r2SCAN gives cubic AlIr2Sc (Fm-3m) a D(E_F) with spin-orbit interaction of 0.06 per eV per atom and a binding energy per atom relative to free atoms (SOC included) of 6.16 eV atom⁻¹.